Relaxed structures from a DFT study of the reaction C2H5* → C2H5(g) (desorption of a radical) at a surface Ga atom on otherwise clean GaP(001)-2×4 with mixed dimers

They can include metastable forms and reference structures, such as a clean host or a free molecule. Learned potentials proposed many of the starting structures, and made any amorphous part.

A slab (C2Ga50H29P50, net moment 1 μB), relaxed in r2SCAN+rVV10 with the first 56 atoms held:
131
Lattice="15.3776 0 0 0 15.3776 0 0 0 25" pbc="T T F"
H 0.835 0 6
H 3.01 0 6
H 6.854 0 6
H 8.524 0 6
H 10.698 0 6
H 14.543 0 6
H 3.01 3.844 6
H 4.679 3.844 6
H 6.854 3.844 6
H 10.698 3.844 6
H 12.368 3.844 6
H 14.543 3.844 6
H 0.835 7.689 6
H 3.01 7.689 6
H 6.854 7.689 6
H 8.524 7.689 6
H 10.698 7.689 6
H 14.543 7.689 6
H 3.01 11.533 6
H 4.679 11.533 6
H 6.854 11.533 6
H 10.698 11.533 6
H 12.368 11.533 6
H 14.543 11.533 6
P 1.922 0 6.929
P 5.767 0 6.929
P 9.611 0 6.929
P 13.455 0 6.929
P 1.922 3.844 6.929
P 5.767 3.844 6.929
P 9.611 3.844 6.929
P 13.455 3.844 6.929
P 1.922 7.689 6.929
P 5.767 7.689 6.929
P 9.611 7.689 6.929
P 13.455 7.689 6.929
P 1.922 11.533 6.929
P 5.767 11.533 6.929
P 9.611 11.533 6.929
P 13.455 11.533 6.929
Ga 1.922 1.922 8.288
Ga 5.767 1.922 8.288
Ga 9.611 1.922 8.288
Ga 13.455 1.922 8.288
Ga 1.922 5.767 8.288
Ga 5.767 5.767 8.288
Ga 9.611 5.767 8.288
Ga 13.455 5.767 8.288
Ga 1.922 9.611 8.288
Ga 5.767 9.611 8.288
Ga 9.611 9.611 8.288
Ga 13.455 9.611 8.288
Ga 1.922 13.455 8.288
Ga 5.767 13.455 8.288
Ga 9.611 13.455 8.288
Ga 13.455 13.455 8.288
P 3.849 1.914 9.616
P 11.561 1.912 9.616
P 7.705 1.976 9.623
P 7.705 5.724 9.602
P 3.852 5.77 9.626
P 11.559 5.773 9.625
P 3.85 9.593 9.622
P 11.561 9.592 9.621
P 7.705 9.66 9.627
P 7.704 13.412 9.599
P 3.849 13.466 9.622
P 11.562 13.47 9.623
P 0.021 1.958 9.73
P 0.021 5.734 9.742
P 0.021 9.641 9.73
P 0.021 13.426 9.739
Ga 3.902 0.008 10.948
Ga 7.735 7.678 10.896
Ga 7.734 15.371 10.882
Ga 11.657 0.011 10.953
Ga 3.909 3.833 10.996
Ga 11.531 3.835 10.99
Ga 7.765 3.866 11.025
Ga 3.914 7.683 10.959
Ga 11.647 7.685 10.963
Ga 3.912 11.527 10.977
Ga 11.526 11.528 10.971
Ga 7.765 11.556 11.018
Ga 0.041 0.009 11.12
Ga 0.041 7.695 11.125
Ga 0.08 3.837 11.206
Ga 0.08 11.526 11.185
P 5.844 7.614 12.24
P 9.672 7.621 12.196
P 5.833 15.338 12.221
P 9.678 15.342 12.181
P 5.854 3.882 12.364
P 9.632 3.887 12.399
P 5.852 11.582 12.352
P 9.632 11.583 12.39
P 2.057 0.039 12.505
P 13.392 3.827 12.528
P 2.062 7.682 12.511
P 13.398 11.514 12.517
P 13.456 0.038 12.552
P 2.091 3.827 12.579
P 13.451 7.682 12.556
P 2.084 11.515 12.568
Ga 3.118 13.497 13.402
Ga 12.382 13.486 13.401
Ga 3.25 1.907 13.53
Ga 12.246 1.919 13.53
Ga 3.194 5.775 13.464
Ga 12.303 5.764 13.462
Ga 3.192 9.566 13.466
Ga 12.304 9.575 13.467
Ga 9.564 1.848 13.6
Ga 5.93 1.861 13.605
Ga 9.684 9.539 13.562
Ga 5.806 9.556 13.566
Ga 5.761 5.811 13.848
Ga 9.733 5.841 13.84
Ga 5.623 13.513 13.796
Ga 9.876 13.537 13.788
Ga 7.747 14.488 14.714
P 7.742 8.929 14.826
P 7.75 1.448 15.1
Ga 7.739 6.465 15.277
C 7.816 6.217 17.243
H 7.884 5.139 17.416
H 9.942 6.643 17.46
H 6.863 6.547 17.664
H 8.901 8.03 17.757
C 8.985 6.949 17.894
H 9.04 6.758 18.97
